DFT results

r2SCAN+SOC gives the (100) surface of yttrium platinum silicide YPt2Si (space group Pnma, No. 62) (film thickness 10.9 Å) a DOS within ~0.2 eV of EF of 0.580 states/eV per atom.